Computed values

1. TiRuTe (F-43m), on the lattice of ZrRuTe: WC computed band gap 0.7 eV
2. Mg4STe3 (R3m): PBEsol (remark: without LO-TO splitting) top optical phonon 358 cm⁻¹
3. Mg₃Au₂Zn (P4/mmm): PBEsol density of states within about 0.2 eV of the Fermi level 0.275 states/eV per atom, elastic constant C11 78.69 GPa, elastic constant C12 83.29 GPa, elastic constant C13 70.08 GPa, elastic constant C33 89.91 GPa, elastic constant C44 54.67 GPa
4. CdZn3Se2Te2 (Cm), +3.6% biaxial strain in the (001) plane: PET-MAD-S 1.6+D3(BJ) (machine-learned potential) energy relative to the unstrained cell 15.72 meV/atom, mean in-plane stress, positive in tension 2.546 GPa
5. Sn2Bi2STe4 (P-3m1): LAK (remark: doubtful: it includes the strain energy of another functional's geometry) energy of formation -0.2 eV per atom
6. Sr₂Zn₃ (P3̄m1): PBEsol resistivity times mean free path, ρλ (along c) 24.71 10⁻¹⁶ Ω m², Poisson's ratio (Hill average) 0.276, longitudinal speed of sound in a polycrystal 3.382 km/s, transverse speed of sound in a polycrystal 1.882 km/s, elastic Debye temperature 203.9 K
7. CuInGa₄S₈ (P4̄2m), on the lattice of CuInGa4Se8: LDA computed band gap 0.3 eV
8. LiCa₂SbO (P4/mmm): HSE06 energy of formation -1.8 eV per atom
9. NbNiPt (C2/c): HSE06 density of states within about 0.4 eV of the Fermi level 0.522 states/eV per atom, shear modulus (Hill average) 86.30 GPa, Young's modulus (Hill average) 231.2 GPa, highest zone-centre vibration of the computed cell 275.3 cm⁻¹, Poisson's ratio (Hill average) 0.340, longitudinal speed of sound in a polycrystal 5.143 km/s
10. Sc₂FeAuC (P4/mmm), at 4 GPa: PBEsol density of states within about 0.2 eV of the Fermi level 0.635 states/eV per atom
11. YSc₃O₈ (Cm): r2SCAN+D3(BJ) (remark: doubtful) hole mass (harmonic mean over directions) 2.055 m_e
12. CuGePS (R3m): PBEsol bulk modulus 88 GPa
13. ZrIn₂Zn (I4/mmm): HSE06 (remark: without LO-TO splitting) top optical phonon 183 cm⁻¹
14. InAl5As3P3 (P3m1): revM11 computed smallest direct gap 6.508 eV
15. SrMgPdGe₂ (F222): PBEsol computed band gap 0.0 eV
16. AlInWO₆ (P312), +2% biaxial strain in the (10-10) plane: PBE0 computed band gap 4.4 eV
17. MoRu3 (Pmmn): PBEsol volume 14 Å³ per atom
18. MoTi5N6 (P4/mmm): PBEsol energy of formation -1.7 eV per atom
19. Lu₂BiAsO₈ (C2), +2.4% biaxial strain in the (001) plane: r2SCAN (remark: doubtful: the cells may differ in a second way, such as a distortion that only some of them made, so their differences needn't come from the stated change; without LO-TO splitting) top optical phonon 787 cm⁻¹
20. CsLu2F7 (Cmmm): PBEsol elastic Debye temperature 304.7 K
21. SrTaN₂ (R3̄m), on the lattice of CaTaN2: r2SCAN mean distance to the nearest neighbour 2.219 Å, mean distance from the Sr site to its 6 nearest neighbours 2.474 Å
22. Ga₄Al₂N₃P₃ (C222): HSE06 computed band gap 0.3 eV
23. CaMoAsO₆ (P312): PBEsol+DMFT largest lasting moment of a d shell in the paramagnet 0.655 μB, largest instantaneous moment of a d shell 1.633 μB, mass enhancement of the quasiparticles 2.032
24. PtNiCuRu (Pmmm): HSE06 (remark: doubtful: the cell and its end members may not have kept one structure) energy of mixing from PtNiCu2 and PtNiRu2 in the P4/mmm structure 182.9 meV/atom